Calculated properties

a monoclinic Mg₂CdHgSe₄(010) slab (#8) (6.4 Å film) was studied in DFT (LDA), where its ionization energy equals 5.97 eV.
a hexagonal Ba₂TlPCl₂(112̄0) slab (#187) (8.9 Å film) was studied in DFT (LDA), where its ionization energy equals 3.15 eV.